Calculated properties

crystal & space group & method & result \\
\hline
Dy2NdK3Se6 & C2/m & r2SCAN+rVV10 & mean atomic volume 29.1 Å³/atom \\
Ti4CoTe4 & Ibam & r2SCAN+rVV10 & Co atomic magnetic moment μ(Co) -0.19 Bohr magnetons \\
CoSrNaH6 & F-43m & r²SCAN & bulk elastic modulus 42 GPa \\
Na6PF12 & P-1 & r²SCAN & mean atomic volume 13.6 Å³/atom \\